transition-state theory with Eckart tunneling on ωB97M-V//ωB97X-D3(BJ) predicts that the gas-phase formation of Ta(OH)₄I and HI from Ta(OH)₃I₂ and H₂O by protonolysis (remark: this method missed its lab check on rates; overstated, as the saddle lies below the reactants) has a log10 of the per-collision reaction probability at 100 °C in the high-pressure limit of -2.3, a log10 of the per-collision reaction probability at 200 °C in the high-pressure limit of -3.0, a log10 of the per-collision reaction probability at 300 °C in the high-pressure limit of -3.3 and a log10 of the per-collision reaction probability at 400 °C in the high-pressure limit of -3.6.

transition-state theory with Eckart tunneling on ωB97M-V//ωB97X-D3(BJ) predicts that the gas-phase ligand exchange RuH3(O)F + SiH4 → RuH4(O) + SiH3F (remark: not checked against measurements; a species has a lower, rearranged form) has a log10 of the per-collision reaction probability at 100 °C in the high-pressure limit of -7.1, a log10 of the per-collision reaction probability at 200 °C in the high-pressure limit of -6.4, a log10 of the per-collision reaction probability at 300 °C in the high-pressure limit of -6.0 and a log10 of the per-collision reaction probability at 400 °C in the high-pressure limit of -5.7.

transition-state theory with Eckart tunneling on ωB97M-V//ωB97X-D3(BJ) predicts that the gas-phase abstraction NbH3Cp2 + CH3 → NbH2Cp2 + CH4 (remark: not checked against measurements) has a log10 of the per-collision reaction probability at 100 °C in the high-pressure limit of -4.4, a log10 of the per-collision reaction probability at 200 °C in the high-pressure limit of -4.2, a log10 of the per-collision reaction probability at 300 °C in the high-pressure limit of -4.1 and a log10 of the per-collision reaction probability at 400 °C in the high-pressure limit of -3.9.

transition-state theory with Eckart tunneling on ωB97M-V//ωB97X-D3(BJ) predicts that the gas-phase protolysis Zn(C2H5)(OH) + H2O → Zn(OH)2 + C2H6 (remark: this method missed its lab check on rates) has a log10 of the per-collision reaction probability at 100 °C in the high-pressure limit of -16.2, a log10 of the per-collision reaction probability at 200 °C in the high-pressure limit of -13.8, a log10 of the per-collision reaction probability at 300 °C in the high-pressure limit of -12.2 and a log10 of the per-collision reaction probability at 400 °C in the high-pressure limit of -11.0.

transition-state theory with Eckart tunneling on ωB97M-V//ωB97X-D3(BJ) gives the gas-phase abstraction Mo((CH3)3CN)2Cl2 + SiCl3 → Mo((CH3)3CN)2Cl + SiCl4 (remark: not checked against measurements; overstated, as the saddle lies below the reactants) a log10 of the per-collision reaction probability at 100 °C in the high-pressure limit of -6.7, a log10 of the per-collision reaction probability at 200 °C in the high-pressure limit of -6.7, a log10 of the per-collision reaction probability at 300 °C in the high-pressure limit of -6.7 and a log10 of the per-collision reaction probability at 400 °C in the high-pressure limit of -6.7.

transition-state theory with Eckart tunneling on ωB97M-V//ωB97X-D3(BJ) gives the gas-phase abstraction Ru(C6H6)(chd) + Br → Ru(cyclo[CH2CHCHCHCHCH])(C6H6) + HBr (chd: 1,3-cyclohexadiene) (remark: not checked against measurements; overstated, as the saddle lies below the reactants; the pair may be trapped as a complex) a log10 of the per-collision reaction probability at 100 °C in the high-pressure limit of -1.0, a log10 of the per-collision reaction probability at 200 °C in the high-pressure limit of -1.5, a log10 of the per-collision reaction probability at 300 °C in the high-pressure limit of -1.8 and a log10 of the per-collision reaction probability at 400 °C in the high-pressure limit of -2.0.

transition-state theory with Eckart tunneling on ωB97M-V//ωB97X-D3(BJ) predicts that the gas-phase reaction Ru(dmbd)(CO)2 + Si(CH3)(OSiH3)3 → Ru(Si(OSiH3)3)(dmbd)(CH3)(CO)2 (second reactant: a molecular model of a methyl; surface modeled: a low-k organosilicate; dmbd: 2,3-dimethylbutadiene) (remark: not checked against measurements; the pair has a much lower bound form, so the molecule may stay on the site instead; part of the path wasn't followed, so the barrier may be higher) has a log10 of the per-collision reaction probability at 100 °C in the high-pressure limit of -12.8, a log10 of the per-collision reaction probability at 200 °C in the high-pressure limit of -11.8, a log10 of the per-collision reaction probability at 300 °C in the high-pressure limit of -11.2 and a log10 of the per-collision reaction probability at 400 °C in the high-pressure limit of -10.7.

transition-state theory with Eckart tunneling on ωB97M-V//ωB97X-D3(BJ) predicts that the gas-phase ligand exchange Ir(acac)3 + AlH3 → IrH(acac)2 + AlH2(acac) (acac: acetylacetonate) (remark: not checked against measurements; in ωB97M-V at 300 °C it's limited by collisions, so only an upper bound; part of the path wasn't followed, so the barrier may be higher; a far lower saddle may exist; overstated, as the saddle lies below the reactants) has a log10 of the per-collision reaction probability at 100 °C in the high-pressure limit of 0.0, a log10 of the per-collision reaction probability at 200 °C in the high-pressure limit of 0.0, a log10 of the per-collision reaction probability at 300 °C in the high-pressure limit of -0.1 and a log10 of the per-collision reaction probability at 400 °C in the high-pressure limit of -0.3.

transition-state theory with Eckart tunneling on ωB97M-V//ωB97X-D3(BJ) gives the gas-phase formation of In(CH₃)₂Br and CH₄ from In(CH₃)₃ and HBr by protonolysis (remark: this method missed its lab check on rates) a log10 of the per-collision reaction probability at 100 °C in the high-pressure limit of -5.2, a log10 of the per-collision reaction probability at 200 °C in the high-pressure limit of -5.0, a log10 of the per-collision reaction probability at 300 °C in the high-pressure limit of -4.8 and a log10 of the per-collision reaction probability at 400 °C in the high-pressure limit of -4.6.

transition-state theory with Eckart tunneling on ωB97M-V//ωB97X-D3(BJ) gives the gas-phase ligand exchange Ti(CH3)2Cp2 + AlCl3 → Ti(CH3)2CpCl + AlCpCl2 (remark: not checked against measurements; a lower saddle may exist) a log10 of the per-collision reaction probability at 100 °C in the high-pressure limit of -8.8, a log10 of the per-collision reaction probability at 200 °C in the high-pressure limit of -8.2, a log10 of the per-collision reaction probability at 300 °C in the high-pressure limit of -7.7 and a log10 of the per-collision reaction probability at 400 °C in the high-pressure limit of -7.4.

transition-state theory with Eckart tunneling on ωB97M-V//ωB97X-D3(BJ) gives the gas-phase formation of Ta(NH₂)₃I₂ and HI from Ta(NH₂)₂I₃ and NH₃ by protonolysis (remark: this method missed its lab check on rates) a log10 of the per-collision reaction probability at 100 °C in the high-pressure limit of -7.8, a log10 of the per-collision reaction probability at 200 °C in the high-pressure limit of -7.1, a log10 of the per-collision reaction probability at 300 °C in the high-pressure limit of -6.6 and a log10 of the per-collision reaction probability at 400 °C in the high-pressure limit of -6.3.

transition-state theory with Eckart tunneling on ωB97M-V//ωB97X-D3(BJ) gives the bimolecular gas-phase exchange TaH₃F₂ + SiH₄ → TaH₄F + SiH₃F (remark: not checked against measurements) a log10 of the per-collision reaction probability at 100 °C in the high-pressure limit of -18.2, a log10 of the per-collision reaction probability at 200 °C in the high-pressure limit of -15.3, a log10 of the per-collision reaction probability at 300 °C in the high-pressure limit of -13.4 and a log10 of the per-collision reaction probability at 400 °C in the high-pressure limit of -12.0.

transition-state theory with Eckart tunneling on ωB97M-V//ωB97X-D3(BJ) gives the gas-phase formation of Ga(OH)₃ and CH₄ from Ga(CH₃)(OH)₂ and H₂O by protonolysis (remark: this method missed its lab check on rates) a log10 of the per-collision reaction probability at 100 °C in the high-pressure limit of -14.1, a log10 of the per-collision reaction probability at 200 °C in the high-pressure limit of -12.2, a log10 of the per-collision reaction probability at 300 °C in the high-pressure limit of -10.8 and a log10 of the per-collision reaction probability at 400 °C in the high-pressure limit of -9.8.

transition-state theory with Eckart tunneling on ωB97M-V//ωB97X-D3(BJ) gives the gas-phase protolysis RuCl2(CO)3 + HCOOH → Ru(HCOO)Cl(CO)3 + HCl (remark: this method missed its lab check on rates; overstated, as the saddle lies below the reactants) a log10 of the per-collision reaction probability at 100 °C in the high-pressure limit of -0.7, a log10 of the per-collision reaction probability at 200 °C in the high-pressure limit of -1.7, a log10 of the per-collision reaction probability at 300 °C in the high-pressure limit of -2.4 and a log10 of the per-collision reaction probability at 400 °C in the high-pressure limit of -2.9.

transition-state theory with Eckart tunneling on ωB97M-V//ωB97X-D3(BJ) gives the oxidative addition reaction Pt(PF₃)₃ + CH₄ → PtH(CH₃)(PF₃)₃ in the gas phase (remark: this method missed its lab check on rates; may be far slower at low pressure) a log10 of the per-collision reaction probability at 100 °C in the high-pressure limit of -21.7, a log10 of the per-collision reaction probability at 200 °C in the high-pressure limit of -18.0, a log10 of the per-collision reaction probability at 300 °C in the high-pressure limit of -15.5 and a log10 of the per-collision reaction probability at 400 °C in the high-pressure limit of -13.7.

transition-state theory with Eckart tunneling on ωB97M-V//ωB97X-D3(BJ) gives the gas-phase formation of SiH₂(OH)₂ and HCl from SiH₂ClOH and H₂O by protonolysis (remark: this method missed its lab check on rates) a log10 of the per-collision reaction probability at 100 °C in the high-pressure limit of -14.2, a log10 of the per-collision reaction probability at 200 °C in the high-pressure limit of -12.3, a log10 of the per-collision reaction probability at 300 °C in the high-pressure limit of -11.0 and a log10 of the per-collision reaction probability at 400 °C in the high-pressure limit of -10.1.